hybrid DFT (HSE06) gives interstitial H next to interstitial H in monoclinic ZrO2 (P21/c) (charge +1, spin 1/2, about C1 symmetry, nucleus: Zr with 7 O at 2.13 to 2.25 Å and 1 H at 2.39 Å, with the most spin) (remark: not checked against measurements; this charge is never the stable one) a ⁹¹Zr quadrupole coupling constant CQ of -14.8 MHz and an EFG asymmetry parameter η of 0.70.
PBEsol on HSE06 geometries predicts that a nearest-neighbor V_O–N_O pair in ordered Hf₀.₅Zr₀.₅O₂ (Pc) (polar orthorhombic phase, Hf and Zr in alternate (001) planes, charge 0, spin 1/2, on the O site with 1 Hf and 2 Zr at a mean 2.11 Å and the O site with 2 Hf and 2 Zr at a mean 2.19 Å, about C1 symmetry, nucleus: Zr with 6 O at 2.10 to 2.22 Å, with the most spin) has a ⁹¹Zr quadrupole coupling constant CQ of -53.5 MHz and an atomic spin population (Voronoi partitioning) of 0.286 electrons.